Calculated properties

## Mg$_3$Al$_2$ (space group P4$_1$32), (210) surface
r²SCAN results
surface formation energy: 0.83 J m⁻²

## GdCu$_5$Al$_7$ (space group Imm2)
r2SCAN, from the Fermi surface results
average plasma frequency ω$_p$: 4.09 eV

## HgIn$_4$Te$_2$Se (space group P2/m), (111) surface
r2SCAN+rVV10 results
WF: 4.30 eV

## Zr$_4$TaAl$_3$ (space group I4/mcm), (110) surface
PBEsol results
surface formation energy: 1.96 J m⁻²

## LiZrSb (space group P4/nmm)
r2SCAN+rVV10 results
E$_{form}$: -0.75 eV atom⁻¹

## HfSe$_2$I$_2$ (space group C2/m)
the study of doping limits (r2SCAN+rVV10, against HSE06's band edges) results
CBM energy minus n-type Fermi-level pinning energy: 0.29 eV
p-type doping limit above the VBM: -0.12 eV

## Ca$_7$Zn$_{24}$PtO$_{32}$ (space group P1)
B3LYP results
E$_{form}$: -1.87 eV atom⁻¹

## Co$_2$TcTe$_4$ (space group C2/m)
r2SCAN+rVV10 results
volume per atom: 23.4 Å^3/atom